Computed values

According to harmonic transition-state theory on optB88-vdW//rev-vdW-DF2, the reaction COOH* → CO* + OH* on Ru/Si-terminated CsCl-type RuSi(110) (remark: the same calculation in rev-vdW-DF2 missed its lab check on barriers) has a decadic logarithm of the forward rate coefficient in s⁻¹ at 200 °C of 10.5, a decadic logarithm of the forward rate coefficient in s⁻¹ at 300 °C of 11.1, a decadic logarithm of the forward rate coefficient in s⁻¹ at 400 °C of 11.5 and a log10 of the reverse rate constant in s⁻¹ at 300 °C, per site at unit coverages of -0.1. According to harmonic transition-state theory on rev-vdW-DF2, the reaction Mo((CH3)3CNH)(NH2)* → Mo((CH3)3CNH)(NH)* + H* on Mo/N-terminated β-Mo2N(001) (remark: this method missed its lab check on barriers; the program warned about an electronic state) has a decadic logarithm of the forward rate coefficient in s⁻¹ at 200 °C of 2.8, a decadic logarithm of the forward rate coefficient in s⁻¹ at 300 °C of 4.6 and a decadic logarithm of the forward rate coefficient in s⁻¹ at 400 °C of 6.0. At the harmonic transition-state theory on rev-vdW-DF2 level, the reaction of Ru(acac)2* with O* to form Ru(CH3C(O)CHC(CH2)O)(acac)* and OH* on the Ru(0001) surface (acac: acetylacetonate) (remark: this method missed its lab check on barriers) shows a log10 of the forward rate constant in s⁻¹ at 200 °C, per site at unit coverages of 2.9, a log10 of the forward rate constant in s⁻¹ at 300 °C, per site at unit coverages of 4.9, a log10 of the forward rate constant in s⁻¹ at 400 °C, per site at unit coverages of 6.3 and a log10 of the reverse rate constant in s⁻¹ at 300 °C, per site at unit coverages of 4.4. According to harmonic transition-state theory on optB88-vdW//rev-vdW-DF2, dissociation of adsorbed SiClI2 into SiI2* and Cl* on Si-terminated C54 TiSi2(111) (remark: the same calculation in rev-vdW-DF2 missed its lab check on barriers) has a decadic logarithm of the forward rate coefficient in s⁻¹ at 200 °C of 10.2, a decadic logarithm of the forward rate coefficient in s⁻¹ at 300 °C of 10.6, a decadic logarithm of the forward rate coefficient in s⁻¹ at 400 °C of 10.9 and a log10 of the reverse rate constant in s⁻¹ at 300 °C, per site at unit coverages of 11.3. At the harmonic transition-state theory on optB88-vdW//rev-vdW-DF2 level, TaCl4(ads) → TaCl3(ads) + Cl(ads) on ε-TaN(10-11) (N termination) (remark: the same calculation in rev-vdW-DF2 missed its lab check on barriers) shows a decadic logarithm of the forward rate coefficient in s⁻¹ at 200 °C of 10.7, a decadic logarithm of the forward rate coefficient in s⁻¹ at 300 °C of 11.1, a decadic logarithm of the forward rate coefficient in s⁻¹ at 400 °C of 11.3 and a log10 of the reverse rate constant in s⁻¹ at 300 °C, per site at unit coverages of 4.2. According to harmonic transition-state theory on RPBE//rev-vdW-DF2, SiH3OH(ads) → SiH2OH(ads) + H(ads) on the Mo(110) surface (remark: it probably has a faster way to split) has a decadic logarithm of the forward rate coefficient in s⁻¹ at 200 °C of 9.4, a decadic logarithm of the forward rate coefficient in s⁻¹ at 300 °C of 9.9, a decadic logarithm of the forward rate coefficient in s⁻¹ at 400 °C of 10.3, a log10 of the reverse rate constant in s⁻¹ at 300 °C, per site at unit coverages of 6.7 and a log10 of the reactive sticking probability at 300 °C of 0.0. According to harmonic transition-state theory on r²SCAN+rVV10//rev-vdW-DF2, scission of surface-bound CH2CCHCCH2 into surface-bound CH2CCH and CH2C on the Al/Sc termination of Al3Sc(111) (remark: the same calculation in rev-vdW-DF2 missed its lab check on barriers) has a decadic logarithm of the forward rate coefficient in s⁻¹ at 200 °C of 1.5, a decadic logarithm of the forward rate coefficient in s⁻¹ at 300 °C of 3.7, a decadic logarithm of the forward rate coefficient in s⁻¹ at 400 °C of 5.2 and a log10 of the reverse rate constant in s⁻¹ at 300 °C, per site at unit coverages of 4.4. According to harmonic transition-state theory on RPBE//rev-vdW-DF2, SiH2F2(ads) → SiH2F(ads) + F(ads) on the W(110) surface (remark: it probably has a faster way to split) has a decadic logarithm of the forward rate coefficient in s⁻¹ at 200 °C of 7.4, a decadic logarithm of the forward rate coefficient in s⁻¹ at 300 °C of 8.3, a decadic logarithm of the forward rate coefficient in s⁻¹ at 400 °C of 9.0, a log10 of the reverse rate constant in s⁻¹ at 300 °C, per site at unit coverages of 10.2 and a log10 of the reactive sticking probability at 300 °C of 0.0. At the harmonic transition-state theory on r²SCAN+rVV10//rev-vdW-DF2 level, the reaction CH3C(CH)OH* → CH2C(CH)OH* + H* on Ni(111) (remark: the same calculation in rev-vdW-DF2 missed its lab check on barriers) shows a decadic logarithm of the forward rate coefficient in s⁻¹ at 200 °C of 6.2, a decadic logarithm of the forward rate coefficient in s⁻¹ at 300 °C of 7.3, a decadic logarithm of the forward rate coefficient in s⁻¹ at 400 °C of 8.0 and a log10 of the reverse rate constant in s⁻¹ at 300 °C, per site at unit coverages of 5.0. According to harmonic transition-state theory on rev-vdW-DF2, the reaction CCCCC* → CCCC* + C* on Si-terminated PtSi(011) (axes b < a < c) (remark: this method missed its lab check on barriers; a much lower path may exist) has a decadic logarithm of the forward rate coefficient in s⁻¹ at 200 °C of -10.6, a decadic logarithm of the forward rate coefficient in s⁻¹ at 300 °C of -6.5, a decadic logarithm of the forward rate coefficient in s⁻¹ at 400 °C of -3.6 and a log10 of the reverse rate constant in s⁻¹ at 300 °C, per site at unit coverages of 1.8. At the harmonic transition-state theory on optB88-vdW//rev-vdW-DF2 level, the reaction Al(EtCp)Cl2* → AlCl2* + (EtCp)* on Al/Ir-terminated IrAl(110) (remark: the same calculation in rev-vdW-DF2 missed its lab check on barriers) shows a decadic logarithm of the forward rate coefficient in s⁻¹ at 200 °C of 8.0, a decadic logarithm of the forward rate coefficient in s⁻¹ at 300 °C of 9.1, a decadic logarithm of the forward rate coefficient in s⁻¹ at 400 °C of 9.8, a log10 of the reverse rate constant in s⁻¹ at 300 °C, per site at unit coverages of 6.8 and a log10 of the reactive sticking probability at 300 °C of 0.0. At the harmonic transition-state theory on rev-vdW-DF2 level, cyclo[CCCH2CH2CCH(O)CH2CH2]_ads → cyclo[CCCH2CH2CH(O)CCHCH2]_ads + H_ads at the iridium (211) surface (remark: this method missed its lab check on barriers) shows a decadic logarithm of the forward rate coefficient in s⁻¹ at 200 °C of 9.0, a decadic logarithm of the forward rate coefficient in s⁻¹ at 300 °C of 9.8, a decadic logarithm of the forward rate coefficient in s⁻¹ at 400 °C of 10.3 and a log10 of the reverse rate constant in s⁻¹ at 300 °C, per site at unit coverages of 3.5.